Simulation summary

CaGe4Ir2 in Pnma
functional: r²SCAN
average QTAIM atomic volume of Ca: 12.3 Å³
average QTAIM atomic volume of Ir: 21.7 Å³
average QTAIM atomic volume of Ge: 16.2 Å³

RhGaSb in F-43m
functional: r²SCAN
average QTAIM atomic volume of Rh: 19.7 Å³
average QTAIM atomic volume of Ga: 15.3 Å³
average QTAIM atomic volume of Sb: 22.5 Å³

Br4Cs6S in R-3c
functional: r²SCAN+rVV10
average QTAIM atomic volume of Cs: 40.1 Å³
average QTAIM atomic volume of S: 36.8 Å³
average QTAIM atomic volume of Br: 47.8 Å³

AgInPtRh in F-43m
functional: r²SCAN
average QTAIM atomic volume of Rh: 16.8 Å³
average QTAIM atomic volume of Pt: 19.3 Å³
average QTAIM atomic volume of Ag: 14.9 Å³
average QTAIM atomic volume of In: 14.3 Å³

Co3Ni2Ir4 in C2/m
functional: r²SCAN
average QTAIM atomic volume of Co: 9.9 Å³
average QTAIM atomic volume of Ni: 10.9 Å³
average QTAIM atomic volume of Ir: 15.4 Å³

Br5In2RbSn in Cmc21
functional: r²SCAN+rVV10
average QTAIM atomic volume of Rb: 28.8 Å³
average QTAIM atomic volume of In: 32.8 Å³
average QTAIM atomic volume of Sn: 23.8 Å³
average QTAIM atomic volume of Br: 41.0 Å³

CaGe4Ir4Y in P4/mmm
functional: r²SCAN
average QTAIM atomic volume of Ca: 13.2 Å³
average QTAIM atomic volume of Y: 15.2 Å³
average QTAIM atomic volume of Ir: 21.2 Å³
average QTAIM atomic volume of Ge: 16.0 Å³

Al3SrZn2 in P6/mmm
functional: r²SCAN
average QTAIM atomic volume of Sr: 19.2 Å³
average QTAIM atomic volume of Zn: 21.6 Å³
average QTAIM atomic volume of Al: 18.4 Å³

MgZn3Zr5 in P63/mcm
functional: r²SCAN
average QTAIM atomic volume of Mg: 7.4 Å³
average QTAIM atomic volume of Zr: 18.7 Å³
average QTAIM atomic volume of Zn: 25.5 Å³

B2CuNi5 in Immm
functional: r²SCAN
average QTAIM atomic volume of Ni: 10.4 Å³
average QTAIM atomic volume of Cu: 11.8 Å³
average QTAIM atomic volume of B: 7.0 Å³

MoNb3Ta in Cm
functional: r²SCAN
average QTAIM atomic volume of Ta: 17.7 Å³
average QTAIM atomic volume of Nb: 17.0 Å³
average QTAIM atomic volume of Mo: 18.7 Å³

RbGeTaS5 in P-1
functional: r²SCAN+rVV10
average QTAIM atomic volume of Rb: 28.1 Å³
average QTAIM atomic volume of Ge: 12.4 Å³
average QTAIM atomic volume of Ta: 12.1 Å³
average QTAIM atomic volume of S: 29.1 Å³